SrP2Se6 in P2_1, monoclinic | DFT (r2SCAN) | mass density 4.05 g/cm3 | formation energy ΔEcp relative to the most competing phases 71 meV per atom | cohesion energy 3.23 eV/atom